Compound  Symmetry  System  Theory  Result
Sn2TiSiO8  I-4m2  -  SevenNet-l3i5 (machine-learned potential)  lowest zone-center optical phonon frequency (negative if imaginary) 75.56 cm^-1
Fe8Ge3Si  P-6m2, No. 187  P = 2.5 GPa  PBEsol  lattice parameter along the a axis 4.016 Å; length of lattice vector c 9.731 Å; density 8.462 g/cc; mean nearest-neighbour (NN) spacing 2.348 Å; mean first-shell distance at the Fe site 2.553 Å
AgIn2KSe4  I-4, No. 82  -  PBE  lattice parameter along the a axis 6.813 Å; length of lattice vector c 11.09 Å; density 4.467 g/cc; mean nearest-neighbour (NN) spacing 2.708 Å; shortest bond length from K to its first coordination sphere 3.145 Å; longest K–X distance (X = first-shell neighbor) 3.145 Å
GeSi3TaTi3  Pmm2, No. 25  -1.2% (001) biaxial strain  PBEsol  electronic density of states near the Fermi level (within about 0.2 eV) 0.581 states/eV per atom; elastic strain energy 2.178 meV per atom; average in-plane stress (tensile positive) -1.941 GPa
MoCrO6  Amm2  -  rev-vdW-DF2  effective mass of electrons 0.89 m_0
wurtzite GeSi  P63mc, No. 186  +2.4% (11-20) biaxial strain  GFN1-xTB (tight binding)  average volume per atom 24.0 A^3/atom
Ag4CuIn2Ni  Pmm2, No. 25  -  PBE  formation enthalpy 0.03 eV/atom
GaNaTe2  I-42d, No. 122  -  r2SCAN  effective mass of electrons 0.25 m_0